First-principles data

transition-state theory on r2SCAN+rVV10 (no better than guessing on published processes) gives the initial uptake of tricarbonyl(trimethylenemethane)ruthenium after the inhibitor bis(dimethylamino)dimethylsilane (100 Pa; a layer with a one-molecule gap in each cell wherever it stays) on pristine Ru(0001) compared to a-HfO2 with a surface OH density of 6.7 per nm² (precursor gas at 10 Pa) (remark: this method missed its lab check on sticking probabilities; first steps on ideal surfaces, not a film's selectivity; one patch of a glass that a learned potential made; this approach missed its lab check on selectivity; uptake on HfO2 is rough; uptake on Ru(0001) may be too high) a log10[uptake rate on Ru(0001) / uptake rate on HfO2] at 150 °C of 14.3, a log10[uptake rate on Ru(0001) / uptake rate on HfO2] at 250 °C of 12.4 and a log10[uptake rate on Ru(0001) / uptake rate on HfO2] at 350 °C of 11.0.